Compound & System & Method & Remark & Result \\
\hline
pristine wurtzite ZnO(10-10) & N atom (in C2H6N; bonded to 2 C, and to 2 Zn of the surface) of the adsorbed product of the step Zr(NMe2)4 → Zr(NMe2)3* + NMe2*, coverage 0.75 × 10¹⁴ cm⁻² & PBEsol ΔSCF on r²SCAN+rVV10 geometries & not checked against measurements; the product may have lower forms & N 1s XPS chemical shift referenced to nitrogen bonded to 2 C and Zr in gaseous tetrakis(dimethylamido)zirconium(IV) 0.34 eV \\
bare, unpassivated (001) surface of the monoclinic polymorph of HfO$_{2}$ & N atom (bonded to 2 C and Hf) of intact adsorbed HfCp(NMe2)3, coverage 0.95 × 10¹⁴ cm⁻² & r²SCAN ΔSCF on r²SCAN+rVV10 geometries & not checked against measurements; the surface is metastable, as it has a lower form; partly dissociated, with a bond stretched by over 18%; a bond of the surface opens & N 1s core-level shift (CLS) vs. N bonded to 2 C and Hf in gas-phase CpHf(NMe2)3, averaged over 3 such atoms -0.28 eV; initial-state component of the N 1s core-level shift (CLS) with respect to N bonded to 2 C and Hf in the free HfCp(NMe2)3 molecule, averaged over the 3 such atoms 0.82 eV; screening part of the nitrogen 1s chemical shift, ref. N bound to 2 C and Hf in gaseous (C5H5)Hf(NMe2)3, averaged over 3 such atoms -1.10 eV \\
hydroxylated m-ZrO$_{2}$(-111) at a bridging OH coverage of 4.5 nm⁻² & N atom (in C16H41HfN4; bonded to 2 C and Hf; N-C 1.46 to 1.47 Å, N-Hf 2.03 Å) of reacted Hf(NEt2)4 (turned into C16H41HfN4 (with H from the slab, on O)), coverage 0.56 × 10¹⁴ cm⁻² & r²SCAN ΔSCF on r²SCAN+rVV10 geometries & not checked against measurements; other products may be lower & N 1s binding energy shift with respect to N bonded to 2 C and Hf in gas-phase tetrakis(diethylamido)hafnium -0.26 eV; initial-state part of the N 1s shift (relative to N bonded to 2 C and Hf in gaseous Hf(NEt2)4) 0.53 eV; final-state (screening) part of the N 1s shift (relative to N bonded to 2 C and Hf in gaseous Hf(NEt2)4) -0.79 eV \\
polar-oriented Al$_{0.25}$Ga$_{0.75}$N with Si$_{3}$N$_{4}$ overlayers & N atom (bonded to 1 H at 1.02 Å, 1 Si at 1.71 Å and 1 Ga at 1.89 Å; 3.9 Å from the defect's centre; 1.2 Å into the amorphous Si3N4 from the interface at the metal face (0001) of Al0.25Ga0.75N) at interstitial H (charge -1; 0.9 Å into the amorphous Si3N4 from the interface at the metal face (0001) of Al0.25Ga0.75N) in a stack & HSE06 ΔSCF & atoms' shifts narrowly missed their lab check; one small model of the interface; a bond of the stack has broken & defect-induced shift in the N 1s binding energy of the same atom -2.95 eV \\
aluminium nitride (AlN) & Vac$_{Al}$-Ga$_{Al}$ associate, charge -3, atom: N with 2 Al at 1.78 Å and 1 Ga at 1.85 Å, 1.9 Å from the defect & PBEsol ΔSCF on r²SCAN geometries & such values missed their lab check & N 1s binding energy shift with respect to the pristine bulk -2.73 eV \\
polar-oriented GaN with Si$_{3}$N$_{4}$ overlayers & N atom (bonded to 2 Si at 1.73 to 1.77 Å and 1 Ga at 1.92 Å; 2.5 Å from the defect's centre; 1.2 Å into the amorphous Si3N4 from the interface at the Ga face (0001) of GaN) at an N vacancy (charge -1; 3.4 Å into the amorphous Si3N4 from the interface at the Ga face (0001) of GaN) in a stack & HSE06 ΔSCF & atoms' shifts narrowly missed their lab check; one small model of the interface & defect-induced shift in the N 1s binding energy of the same atom -0.38 eV \\
cubic boron nitride & Vac$_{B}$-Si$_{B}$ associate, charge -2, atom: N with 2 B at 1.46 Å and 1 Si at 1.61 Å, 1.6 Å from the defect & PBEsol ΔSCF on r²SCAN geometries & such values missed their lab check & N 1s binding energy shift with respect to the pristine bulk -3.09 eV \\
pristine NiSi(010) in the Pnma setting with b as the smallest lattice parameter & N atom (bonded to 2 C and Hf; one of 2 alike) of intact adsorbed Hf(NMe2)4, coverage 0.44 × 10¹⁴ cm⁻² & RPBE ΔSCF on r²SCAN+rVV10 geometries & not checked against measurements; the thin slab distorts; the surface is metastable, as it has a lower form; partly dissociated, with a bond stretched by over 18% & BE(N 1s) + Φ(adsorbate-free surface) − BE(N 1s, N bonded to 2 C and Hf in Hf(NMe2)4 gas) -0.31 eV \\
hydroxylated α-quartz SiO$_{2}$(0001) (9.7 geminal OH/nm²) & N atom (in C6H20AlN3; bonded to H, 2 C and Al; donating an H bond to O; N-C 1.48 to 1.49 Å, N-Al 1.98 Å) of reacted Al(NMe2)3 (turned into C6H20AlN3 (with H2 from the slab, on O)), coverage 0.70 × 10¹⁴ cm⁻² & r²SCAN ΔSCF on r²SCAN+rVV10 geometries & not checked against measurements; other products may be lower & E$_{b}$(N 1s) − E$_{b}$(1s of N bonded to 2 C and Al in gaseous Al(NMe2)3) 3.68 eV; initial-state part of the N 1s shift (relative to N bonded to 2 C and Al in gaseous Al(NMe2)3) 3.98 eV; final-state (screening) part of the N 1s shift (relative to N bonded to 2 C and Al in gaseous Al(NMe2)3) -0.30 eV \\
O-covered Mo(110) (0.50 ML, threefold sites, 2×1) & N atom (bonded to 2 C and Ti; one of 2 alike) of intact adsorbed Ti(NMe2)4, coverage 0.89 × 10¹⁴ cm⁻² & r²SCAN ΔSCF on r²SCAN+rVV10 geometries & not checked against measurements; at best metastable, as a reacted form is lower & N 1s BE shift vs. N bonded to 2 C and Ti in Ti(NMe2)4(g) (adsorbate-free surface WF added) 0.09 eV; initial-state part of the N 1s shift (relative to N bonded to 2 C and Ti in gaseous Ti(NMe2)4, after adding the adsorbate-free surface's work function) 1.81 eV; final-state (screening) part of the N 1s shift (relative to N bonded to 2 C and Ti in gaseous Ti(NMe2)4, after adding the adsorbate-free surface's work function) -1.72 eV \\
bare (111)-oriented aluminum surface & N atom (in NH; bonded to H, and to 3 Al of the surface) of the adsorbed product of the step NH2* → NH* + H* (earlier: NH2 is adsorbed alone), coverage 0.91 × 10¹⁴ cm⁻² & RPBE ΔSCF on r²SCAN+rVV10 geometries & not checked against measurements; the product may have lower forms & shift in N 1s core ionisation energy (binding energy plus adsorbate-free surface work function) relative to nitrogen attached to 3 H in NH$_{3}$ gas -4.08 eV \\
hydroxylated (001) face of anatase-phase TiO$_{2}$ bearing 4.7 terminal OH groups per square nanometer & N atom (in C10H31N5Ta; bonded to 2 C and Ta; one of 4 alike) of reacted Ta(NMe2)5 (turned into C10H31N5Ta (with H from the slab, on O)), coverage 0.78 × 10¹⁴ cm⁻² & HSE06 ΔSCF on r²SCAN+rVV10 geometries & not checked against measurements; the real surface's full reconstruction is left out; other products may be lower & N 1s binding energy shift with respect to N bonded to 2 C and Ta in gaseous pentakis(dimethylamido)tantalum, average of 5 such atoms -0.04 eV \\